DFT results

[PET-MAD-S 1.6 (machine-learned potential)] Ge4Pd3Ru (Pm): ΔEf = -0.4 eV atom⁻¹
[LDA] AlGa2N2P (Imm2), neutral P antisite on the N site, 30-atom cell, μi = μi(pure element) (remark: doubtful: it includes the strain energy of another functional's geometry): formation enthalpy = 1.4 eV
[r2SCAN+SOC] Ca3Pd4Zr (P4/mmm): density of electronic states g(E) within roughly 0.4 eV on either side of the Fermi level = 0.467 states/eV per atom
[r2SCAN+rVV10] B2CoN2NiY2 (P-4m2): density of electronic states g(E) within roughly 0.4 eV on either side of the Fermi level = 0.308 states/eV per atom
[mBEEF] Ni2Al (Pnma): density of electronic states g(E) within roughly 0.4 eV on either side of the Fermi level = 0.587 states/eV per atom
[r2SCAN] RhNi2Pt2 (C2/m): spin polarization around the Fermi energy = -37.83 %, largest local magnetic moment (spin contribution) = 0.925 Bohr magnetons
[PET-OMat-S (machine-learned potential)] V3NiPt (Cmcm) (remark: doubtful: the cell and its end members may not have kept one structure): excess enthalpy over a mechanical mixture of I4/mmm V3Ni2 and I4/mmm V3Pt2 = -26.20 meV atom⁻¹
[PBEsol] CoGaPdTi (F-43m), substitutional In on the Ga site, substitution level 1/8 (remark: doubtful): energy of substitution = 0.6 eV
[HISS] GaH2K(001) surface (Cmcm), film 9.0 angstroms in thickness: ionization potential (IP) = 3.1 eV
[LDA] Cd2Hg2SSe3 (P3m1) (remark: doubtful: it includes the strain energy of another functional's geometry): ΔEf = -0.4 eV atom⁻¹
[BLYP] Mg7RuY3 (P6_3/mmc), substitutional Ni on the Ru site, substitution level 1/4 (remark: doubtful: it includes the strain energy of another functional's geometry): energy of substitution = 0.3 eV
[vdW-DF2] LaMg4Sr (F-43m), substitutional Mn on the Mg site, substitution level 1/16: density of electronic states g(E) within roughly 0.4 eV on either side of the Fermi level = 0.929 states/eV per atom, spin polarization around the Fermi energy = -8.06 %, net μ_spin per cell = 4.206 Bohr magnetons, largest local magnetic moment (spin contribution) = 4.181 Bohr magnetons